Simulation summary

We ran DFT (LDA) on Sr4Bi3 (I-43d) (remark: doubtful) and found that its density of states within about 0.4 eV of the Fermi level is 0.565 states/eV per atom.
We ran DFT-PBEsol on V_Ta⁰ in titanium tantalum silicide TiTaSi4 (F222) (supercell of 48 atoms) and found that its density of states within about 0.4 eV of the Fermi level is 0.307 states/eV per atom.
When Re3MoSb2S4 (Pm) is calculated with SCAN, the density of states within about 0.4 eV of the Fermi level is 0.386 states/eV per atom.
We ran DFT-PBE on Nb (Im-3m) (remark: doubtful) and found that its density of states within about 0.4 eV of the Fermi level is 1.390 states/eV per atom.